Computed values

Li2Ca3PuO6 in C2/m; r2SCAN shifted to the HSE06 gap; refractive index at long wavelengths 1.84; electronic permittivity 3.40; refractive index at 589 nm 1.87; birefringence at long wavelengths 0.061; birefringence at 589 nm 0.068; Abbe number 43
rhombohedral Y3Ni8Al in R3m; r2SCAN; nearest neighbours (Ni–Ni) 2.42 Å; nearest neighbours (Ni–Al) 2.72 Å; nearest neighbours (Y–Ni) 2.78 Å
cubic CaLaIr4 in F-43m; r2SCAN; unscreened plasma energy of free electrons 3.13 eV; lowest plasmon 12.68 eV; plasmonic quality −ε1/ε2 at 633 nm 0.38; sunlight absorbed by an opaque piece 33 %; daylight through a 10 nm film 17 %; mean interband ε2 from 800 to 2500 nm 62
Cs3Y(PO4)2 in P21; r2SCAN; energy above hull 0.0 meV/atom; cohesive energy 5.34 eV/atom; density 4.19 g/cm³